Computed values

orthorhombic Ni$_{3}$Fe$_{5}$ [C222], (001) biaxial strain, ε = -1% | PBEsol | average volume per atom: 10.8 Å^3/atom